With HSE06+D3(BJ), we obtain for a silicon substitutional on gallium in ordered In0.75Ga0.25Te0.25Se0.75 (R3m, No. 160) (on 1 of 4 sublattice sites) (remark: doubtful) a net spin moment of the cell of 0.000 μB and a largest spin moment on one atom of 0.000 μB. With r2SCAN+rVV10, we obtain for a platinum substitutional on tellurium (6-fold site) in Te4O9 (R-3, No. 148) (on 1 of 8 sublattice sites) a net spin moment of the cell of 1.999 μB and a largest spin moment on one atom of 0.551 μB. With GGA-PBEsol, we obtain for a cadmium substitutional on niobium in monoclinic aluminum orthoniobate (on 1 of 6 sublattice sites) a net spin moment of the cell of 1 μB and a largest spin moment on one atom of 0.915 μB. Calculations on a cadmium substitutional on gallium (site 2 of 2) in GaSH (P1, No. 1) (on 1 of 8 sublattice sites) with LDA (remark: doubtful: the moment doesn't fit the electron count, so bands are partly filled on this k-mesh) yield a net spin moment of the cell of 0.875 μB and a largest spin moment on one atom of 0.078 μB. With GGA-PBEsol, we obtain for a neutral fluorine interstitial in CrAuF6 (R-3, No. 148) (32-atom supercell) a net spin moment of the cell of 5 μB and a largest spin moment on one atom of 1.899 μB. With mTASK, we obtain for a neutral Al vacancy in Cs2NaAlF6 (Fm-3m) (40-atom cell) a net spin moment of the cell of 2.999 μB and a largest spin moment on one atom of 0.366 μB. With GGA-PBEsol, we obtain for a neutral Mg vacancy (site 1 of 4) in Mg4CdZn3O8 (P1) (32-atom cell) (remark: doubtful: the moment doesn't fit the electron count, so bands are partly filled on this k-mesh) a net spin moment of the cell of 1.509 μB and a largest spin moment on one atom of 0.301 μB. Calculations on a neutral iodine-site vacancy (site 1 of 3) in ordered Rb0.8K0.2I (Immm, No. 71) (30-atom supercell) with r2SCAN+rVV10 yield a net spin moment of the cell of 1 μB and a largest spin moment on one atom of 0.025 μB. With SOGGA, we obtain for a cadmium substitutional on copper in Cu2CrGaO4 (C2/m, No. 12) (on 1 of 8 sublattice sites) (remark: doubtful: the moment doesn't fit the electron count, so bands are partly filled on this k-mesh) a net spin moment of the cell of 0.866 μB and a largest spin moment on one atom of 2.756 μB. Calculations on a neutral aluminum-site vacancy (site 4 of 4) in InAl2As3 (P3m1, No. 156) (36-atom supercell) with GGA-PBEsol (remark: doubtful: the moment doesn't fit the electron count, so bands are partly filled on this k-mesh) yield a net spin moment of the cell of 0.625 μB and a largest spin moment on one atom of 0.037 μB. Calculations on a hafnium substitutional on vanadium in scheelite-type yttrium vanadate (on 1 of 4 sublattice sites) with r²SCAN yield a net spin moment of the cell of 1 μB and a largest spin moment on one atom of 0.195 μB. Calculations on a vanadium substitutional on chromium in Cu2CoCrO4 (C2/m, No. 12) (on 1 of 4 sublattice sites) with GAM yield a net spin moment of the cell of 1 μB and a largest spin moment on one atom of 2.904 μB. Calculations on a lanthanum substitutional on titanium in half-Heusler TiPtGe (on 1 of 8 sublattice sites) with r²SCAN (remark: doubtful: the moment doesn't fit the electron count, so bands are partly filled on this k-mesh) yield a net spin moment of the cell of 0.774 μB and a largest spin moment on one atom of 0.082 μB. With LAK, we obtain for neutral hydrogen in an interstitial position in xenotime-type scandium orthoarsenate (36-atom supercell) a net spin moment of the cell of 1 μB and a largest spin moment on one atom of 0.263 μB. Calculations on Fe substituting for Cu in Ru2NiCu (P4/mmm) (1 in 9) with MS-B86bl (remark: doubtful) yield a net spin moment of the cell of 2.064 μB. Calculations on a lead substitutional on sodium (site 1 of 2) in KNa2SbCl6 (R3, No. 146) (on 1 of 8 sublattice sites) with PBEsol+D3 yield a net spin moment of the cell of 0.999 μB and a largest spin moment on one atom of 0.259 μB.